Simulation summary

PET-OMat-S (machine-learned potential) predicts that Zr substituting for Lu in LuCuO2 (R-3m) (1 in 7) has a substitution energy of 1.10 eV. MACE-MPA-0 (machine-learned potential) predicts that molybdenum at the palladium position (Mo_Pd) in L12 Pd₃V (substitution level 1/24) has a substitution energy of 0.53 eV. PET-OMAD-S (machine-learned potential) gives phosphorus at the selenium position (P_Se) (site 1 of 3) in trigonal HgCd₅Se₃Te₃ (P3m1, no. 156) (substitution level 1/9) a substitution energy of 1.58 eV. PBEsol predicts that palladium at the germanium position (Pd_Ge) (site 1 of 3) in trigonal IrGe₄ (P3₁21, no. 152) (substitution level 1/24) has a substitution energy of 0.01 eV. PET-OMAD-S (machine-learned potential) predicts that phosphorus at the selenium position (P_Se) (site 1 of 4) in trigonal Zn₅CdS₂Se₄ (P3m1, no. 156) (substitution level 1/12) has a substitution energy of 1.65 eV. r²SCAN predicts that Pt substituting for Pd in Sc3Pd2Zn7 (C2/m) (1 in 6) has a substitution energy of -0.39 eV. TM gives manganese at the chromium position (Mn_Cr) in cubic Cr₂Ti (Fd-3m, no. 227) (substitution level 1/16) a substitution energy of -0.44 eV. MS-PBEl predicts that Au substituting for Fe in Cs4FeO3 (P-1) (1 in 4) (remark: doubtful: it includes the strain energy of another functional's geometry) has a substitution energy of 1.18 eV. SevenNet-l3i5 (machine-learned potential) predicts that iodine at the sulfur position (I_S) (next to 4 Zn) in orthorhombic Zn₄CdS₂Se₃ (Imm2, no. 44) (substitution level 1/6) has a substitution energy of 0.56 eV. r²SCAN+D3(BJ) predicts that vanadium at the zirconium position (site 3 of 3) in monoclinic Zr₃HfS₆Se₂ (P2/m, no. 10) (substitution level 1/6) has a substitution energy of 2.92 eV. r²SCAN gives iron at the ruthenium position (Fe_Ru) in filled skutterudite Ru₄BaSb₁₂ (substitution level 1/8) (remark: doubtful) a substitution energy of 0.70 eV. GAM gives antimony at the sulfur position (Sb_S) (site 2 of 2) in 3R-molybdenum disulphide (R3m, no. 160) (substitution level 1/32) (remark: doubtful: it includes the strain energy of another functional's geometry) a substitution energy of 2.06 eV.